{"formula": "SrLa2Cu2O6", "sg": "I4/mmm", "xc": "r2SCAN+U", "unsigned quadrupole coupling constant (QCC) of La [MHz]": 94.1, "highest zero-field quadrupole resonance frequency of the La nuclei [MHz]": 20.2, "electric field gradient Vzz at Cu [×10²¹ V/m²]": -9.40, "quadrupole asymmetry parameter for copper": 0.00, "unsigned quadrupole coupling constant (QCC) of Cu [MHz]": 50.0, "highest zero-field quadrupole resonance frequency of the Cu nuclei [MHz]": 25.0}
{"formula": "Pt3SnSr2Zn4", "sg": "P-4m2, no. 115", "xc": "DFT-r2SCAN", "calculated E_gap [eV]": 0.00}
{"formula": "Chevrel-phase Mo6Se8Sr", "xc": "DFT-r2SCAN", "400–700 nm absorption cross section per volume of a sphere in water in the small-particle limit [μm²/μm³]": 6.0, "700–1350 nm absorption cross section per volume of a sphere in water in the small-particle limit [μm²/μm³]": 2.2}
{"formula": "Pt2In3", "sg": "P-3m1", "xc": "DFT-r2SCAN", "mean Bader basin volume V_Bader of Pt [Å3]": 23.2, "mean Bader basin volume V_Bader of In [Å3]": 18.0}
{"formula": "BCaF5", "sg": "C2/c, no. 15", "xc": "DFT-r2SCAN", "mean atomic volume [Å^3/atom]": 15.3}
{"formula": "Tl3PbBr5", "sg": "P41", "xc": "r2SCAN shifted to the HSE06 gap with spin–orbit coupling", "real part of the refractive index at 589 nm with the electric field perpendicular to c": 2.54, "refractive index along the c axis at 589 nm": 2.57}
{"formula": "Ga3SnZn3", "sg": "P6_3/mmc, no. 194", "xc": "DFT-r2SCAN", "real part of the dielectric function at 633 nm": -46, "imaginary relative permittivity (2nk) at 633 nm": 31}
{"formula": "AgO3Se", "sg": "P2_1/m, no. 11", "xc": "r2SCAN+rVV10", "mean atomic volume [Å^3/atom]": 14.1}
{"formula": "C18H17N3S2", "sg": "P2_1, no. 4", "xc": "r2SCAN+rVV10", "m*_DOS (electrons) [mₑ]": 6.9, "conduction-band effective DOS at 300 K [per cm³]": 4.5e+20, "energy of the next conduction band above the lowest one [eV]": 0.00, "hole eff. mass [mₑ]": 11, "density of states effective mass of holes [mₑ]": 7.1, "effective density of states for holes at T = 300 K [per cm³]": 4.7e+20}
{"formula": "AsNi5Sb", "sg": "P4/mmm, no. 123", "xc": "DFT-r2SCAN", "total ms (with SOC) [μB per formula unit]": 0.00}
{"formula": "B2Ir5Mg3", "sg": "P4/mbm, no. 127", "xc": "DFT-r2SCAN", "mean Bader basin volume V_Bader of Mg [Å3]": 5.0, "mean Bader basin volume V_Bader of Ir [Å3]": 20.9, "mean Bader basin volume V_Bader of B [Å3]": 6.2}
{"formula": "Rb5CmO4", "sg": "Pmmn, no. 59", "xc": "r2SCAN+rVV10", "m*_DOS (electrons) [mₑ]": 0.47, "conduction-band effective DOS at 300 K [per cm³]": 8.1e+18, "spacing of the two lowest conduction bands in the spin channel of the CBM [eV]": 1.47, "hole eff. mass [mₑ]": 15, "density of states effective mass of holes [mₑ]": 10, "effective density of states for holes at T = 300 K [per cm³]": 8.1e+20}